Calculated properties

WMn4Al3 (P4/mmm) | r2SCAN | Re(ε) at 633 nm: 4.3 | ε_2 at 633 nm: 24
tetragonal Ca₃MgIn₁₂ (P4/mmm, tetragonal) | r2SCAN | Re(ε) at 633 nm: -30 | ε_2 at 633 nm: 16
cubic PdPtIn₂ (Fm3̄m, cubic) | r2SCAN | Re(ε) at 633 nm: -2.0 | ε_2 at 633 nm: 5.8
Cu2PdSi (I-4m2) | r2SCAN | Re(ε) at 633 nm: -5.0 | ε_2 at 633 nm: 10
tetragonal ordered YIn₀.₇₅Al₀.₂₅ (P4/mmm, tetragonal) | r2SCAN | Re(ε) at 633 nm: -3.4 | ε_2 at 633 nm: 27
orthorhombic MnU₂N₃ (Immm, orthorhombic) | r2SCAN | Re(ε) at 633 nm: 3.9 | ε_2 at 633 nm: 10
tetragonal MgTiNi₂ (P4/mmm, tetragonal) | r2SCAN | Re(ε) at 633 nm: 4.8 | ε_2 at 633 nm: 13
tetragonal La₂Pt₃Al₄Ge (P4̄m2, tetragonal) | r2SCAN | Re(ε) at 633 nm: -2.9 | ε_2 at 633 nm: 17
orthorhombic LaRhSi (Pnma, orthorhombic) | r2SCAN | Re(ε) at 633 nm: 9.1 | ε_2 at 633 nm: 15
tetragonal PrRu₂Ge₂ (I4/mmm, tetragonal) | r2SCAN | Re(ε) at 633 nm: 4.4 | ε_2 at 633 nm: 17
hexagonal BaIr₃Zn₂ (P6/mmm, hexagonal) | r2SCAN | Re(ε) at 633 nm: -9.4 | ε_2 at 633 nm: 24
orthorhombic AuSn (Pnma, orthorhombic) | r2SCAN | Re(ε) at 633 nm: -22 | ε_2 at 633 nm: 27